First-principles data

r2SCAN run on the Σ35 (513)[11-2] symmetric tilt grain boundary in CsCl-type RuAl finished: min. Al-Al interatomic distance, d_min = 2.62 Å, shortest Al–Ru interatomic distance = 2.35 Å, min. Ru-Ru interatomic distance, d_min = 2.29 Å
r2SCAN run on the Σ37 (743)[-111] symmetric tilt grain boundary in CsCl-type IrAl (remark: may depend on the cell's size) finished: min. Al-Al interatomic distance, d_min = 2.61 Å, shortest Al–Ir interatomic distance = 2.43 Å, min. Ir-Ir interatomic distance, d_min = 2.67 Å
r2SCAN run on Σ27 (115)[1-10] symmetric tilt grain boundary in CsCl-type RhAl finished: min. Al-Al interatomic distance, d_min = 2.60 Å, shortest Al–Rh interatomic distance = 2.40 Å, min. Rh-Rh interatomic distance, d_min = 2.69 Å
r2SCAN run on Σ43 (335)[1-10] symmetric tilt grain boundary in fcc Al finished: min. Al-Al interatomic distance, d_min = 2.67 Å
r2SCAN run on Al substituting for Sc at the Σ3 (112)[1-10] symmetric tilt grain boundary in L12 Al3Sc, solute coverage 1.22 atoms/nm² finished: min. Al-Al interatomic distance, d_min = 2.86 Å, shortest Al–Sc interatomic distance = 2.89 Å, net Bader charge of the Al solute atom = -0.20 e, extra boundary-normal displacement of the grains compared with the clean boundary (positive = expansion) = -0.01 Å
r2SCAN run on the Σ31 (651)[-111] symmetric tilt grain boundary in CsCl-type NiAl (remark: a lower structure may exist; may depend on the cell's size) finished: min. Al-Al interatomic distance, d_min = 2.62 Å, shortest Al–Ni interatomic distance = 2.30 Å, min. Ni-Ni interatomic distance, d_min = 2.51 Å
r2SCAN run on (213) twin boundary in θ-CuAl2 (remark: may include another fault beside the boundary) finished: min. Al-Al interatomic distance, d_min = 2.67 Å, shortest Al–Cu interatomic distance = 2.44 Å, min. Cu-Cu interatomic distance, d_min = 2.33 Å